Simulation summary

Compound, Case, Theory, Remark, Result
interstitial H near the interface of Al2O3 on GaN(0001), "5.1 Å into the GaN from interface 2, the N face, (000-1), of GaN against Al2O3, bonded to 1 N at charge +1, bonded to 3 Ga at charge -1", HISS, one site in one model; one charge is only metastable; the same calculation in HSE06 missed its lab check, energy of the +1/0 transition level relative to the valence-band edge of GaN 4.31 eV
O vacancy near the SiO2/polar-GaN interfaces, "depth 5.9 Å in a-SiO2 from interface 2 with the N face (000-1) of GaN, site with 2 Si neighbours", TASK, one site in one model; a metastable level in HSE06; includes a wider rearrangement of the stack; not converged with the cell's size; the same calculation in HSE06 missed its lab check, energy of the +2/+1 transition level relative to the valence-band edge of GaN 2.34 eV; energy of the +1/0 transition level relative to the valence-band edge of GaN 2.10 eV